First-principles data

* zirconium ruthenium silicide (ZrRu5Si4) in P4/mmm, [001]–[100] shear strain: +3.38%: LDA N(E) within ~0.2 eV of EF 0.445 states/eV per atom
* MoNi2Zn in P4/mmm: HSE06 N(E) within ~0.2 eV of EF 0.428 states/eV per atom, ⟨vF⟩ 6.492 10⁵ m/s
* titanium iron aluminum oxide (Ti4FeAl2O) in P-3m1: HSE06 N(E) within ~0.2 eV of EF 0.370 states/eV per atom
* RbGeO in I4/mmm: r2SCAN N(E) within ~0.2 eV of EF 0.177 states/eV per atom
* La-Pt-In compound LaPt4In in Cmmm: r²SCAN+rVV10 N(E) within ~0.2 eV of EF 0.371 states/eV per atom
* Ca2TiS2Se2 in I4/mmm, using the Ca2HfS2Se2 cell parameters: r2SCAN N(E) within ~0.2 eV of EF 0.153 states/eV per atom
* ScNb3C2P2 in P3m1, uniaxial strain ∥ [1-100]: +1%, transverse dimensions constant: HISS N(E) within ~0.2 eV of EF 0.176 states/eV per atom, E_strained − E_unstrained 1.492 meV per atom, uniaxial stress (tension positive) 3.615 GPa
* VB3 in R-3m: HSE06 N(E) within ~0.2 eV of EF 0.083 states/eV per atom
* Pd-Cd compound Pd5Cd in C2/m: r2SCAN N(E) within ~0.2 eV of EF 1.294 states/eV per atom
* Ta-Os compound Ta3Os in Pm-3n, uniaxially strained by -0.75% along [110]: mBEEF N(E) within ~0.2 eV of EF 0.560 states/eV per atom, E_strained − E_unstrained 0.796 meV per atom, uniaxial stress (tension positive) -1.994 GPa
* Pt2CoAl2 in I4/mmm: LDA N(E) within ~0.2 eV of EF 0.942 states/eV per atom, spin polarization near the Fermi level -70.70 %, largest atomic spin magnetic moment 1.538 Bohr magnetons
* iridium palladium germanide (IrPd2Ge4) in P-1, uniaxially strained by -1% along [001]: PBEsol (remark: doubtful: it relaxed to a cell whose proportions differ from the given one's by over 8%) N(E) within ~0.2 eV of EF 0.311 states/eV per atom, E_strained − E_unstrained 1.007 meV per atom, uniaxial stress (tension positive) -1.826 GPa